First-principles data

compound, symmetry, method, result
InGaAl4N6, P3m1, PET-MAD-S 1.6 (machine-learned potential), shear modulus (Hill average) 103.8 GPa; Young's modulus (Hill average) 262.5 GPa; elastic constant C11 337.9 GPa; elastic constant C12 118.9 GPa; elastic constant C13 97.77 GPa; elastic constant C33 365.7 GPa
CuSiAsTe, "R3m, #160", r2SCAN meta-GGA, lowest optical phonon at the zone centre (negative if imaginary) 55.04 cm⁻¹